First-principles data

Calculations on the BaCu2Se2(001) (Pnma)/In4Sn3O12(001) (P-1) interface with r2SCAN+rVV10 yield a work of separation of 1.39 J/m^2, a shortest nearest-neighbour distance across the interface of 1.89 Å and a dipole potential step across the interface of -0.45 eV.
Calculations on the IrO2(110) (P4_2/mnm)/In2Si2O7(010) (C2/m) interface with r2SCAN+rVV10 (remark: this method failed a lab check: work of separation) yield a work of separation of 1.02 J/m^2.
Calculations on the Sc5Si3(10-10) (P6_3/mcm)/NbRh3(100) (Pm-3m) interface with r2SCAN+rVV10 yield a work of separation of 4.65 J/m^2, a shortest nearest-neighbour distance across the interface of 2.26 Å and a Φ(Sc5Si3) − Φ(NbRh3) of -0.01 eV.
With r2SCAN+rVV10, we obtain for the VN(100) (Fm-3m)/RbNdSe2(0001) (R-3m) interface (remark: this method failed a lab check: work of separation) a work of separation of 0.26 J/m^2.
With r2SCAN+rVV10, we obtain for the TaTe4(100) (P4/mcc)/CdS(11-20) (P6_3mc) interface (remark: this method failed a lab check: work of separation) a work of separation of 0.42 J/m^2.
With r2SCAN+rVV10, we obtain for the SrCO3(100) (Pnma)/Ga2Te5(101) (I4/m) interface a work of separation of 0.39 J/m^2, a shortest nearest-neighbour distance across the interface of 1.95 Å and a dipole potential step across the interface of -0.74 eV.
With r2SCAN+rVV10, we obtain for the CuZn(110)/fluorite-type CdF2(111) interface (remark: this method failed a lab check: a work of adhesion's change between two substrates) a work of separation of 0.72 J/m^2, a work of adhesion (capped at twice the metal surface energy) of 0.72 J/m^2 and an equilibrium contact angle of 124 deg.
Calculations on P42/mnm RuO2(110) on P63/mmc BN(0001) with r2SCAN+rVV10 (remark: this method failed a lab check: work of separation) yield a work of separation of 0.37 J/m^2.